rev-vdW-DF2 run on Al(EtCp)Cl2 adsorbed on Al-terminated RuAl(100) finished: shortest adsorbate-to-substrate Al–Ru bond distance = 2.57 Å, shortest bond between an Al atom of the adsorbate and an Al atom of the surface = 2.75 Å, shortest adsorbate-to-substrate C–Al bond distance = 2.06 Å, shortest adsorbate-to-substrate Cl–Al bond distance = 2.40 Å, longest C-C bond length in the adsorbate = 1.57 Å, length of the Al–C bond in the adsorbed state = 2.00 Å